formula & space group & system & theory & remark & magnetic moment [μB per atom] \\
\hline
L21 TiMn₂Ge (110) surface & - & 6.1 Å film & r2SCAN & doubtful & 1.03 \\
RbMnP & P4/nmm & - & LDA & - & 0.56 \\
Ir5Co & P-62m & (10-10) surface, 12.1 Å film & r2SCAN & not the ground state & 0.43 \\
HfMnIr₂ (110) surface & Fm3̄m & 6.7 Å film & r2SCAN & - & 1.10 \\
ErTiGe & - & (001)-oriented film, about 8 Å thick, with La for the outermost Er & PBEsol & - & 0.14 \\
CoNiAl6 & R3m & (11-20) surface, 4.1 Å film & r2SCAN & - & 0.35 \\
CsCrVCl₆ (112̄0) surface & P312 & 9.3 Å film & r2SCAN & - & 0.67 \\
Fe₆Co & R3̄m & - & BEEF-vdW & - & 2.30 \\
EuAu₂Ge₂ (100) surface & I4/mmm & 6.6 Å film & PBEsol & - & 1.39 \\
SrMoF₆ (110) surface & I4/m & 4.3 Å film & HSE06 & - & 0.25 \\
Cs2NpBr6 & Fm-3m & (111) surface, 19.0 Å film & r2SCAN & - & 0.33 \\
Cs₄RuO₄ (001) surface & I4/m & 5.9 Å film & PBEsol & not the ground state & 0.22 \\